Computed values

Formula & Symmetry & System & Method & Result \\
\hline
β-PbO2 & P42/mnm & +4.5% shear strain between [001] and [110] & GGA-PBEsol & energy relative to the unstrained cell 3.939 meV/atom; shear stress 1.973 GPa \\
GePt$_2$SiTa$_2$ & Pm, No. 6 & - & GGA-PBEsol & formation energy -0.49 eV per atom \\